DFT results

PaIr3B2 (P2/m), spin-paired calculation
functional: r2SCAN
volume: 14.6 Å³ per atom

CaSmNiFeO6 (P2_1)
functional: r²SCAN+U
bulk modulus: 168 GPa